Calculated properties

At the DFT-HSE06 level, F occupying the oxygen site in amorphous 1:3:2 In-Ga-Zn oxide (O site, defect-free cell: d(O–Ga) = 1.79 Å, d(O–Zn) = 1.94, 2.10 Å, d(O–In) = 2.41 Å) (remark: a learned potential made the glass; not checked against measurements; one site in one model) shows a reaction energy of filling the O vacancy (negative if favourable) (from ½F2, charge 0 when empty and +1 when filled, Fermi level at the conduction band minimum) of -3.40 eV and a reaction energy of filling the O vacancy (negative if favourable) (from ½F2, charge +2 when empty and +1 when filled, Fermi level at the conduction band minimum) of -5.03 eV.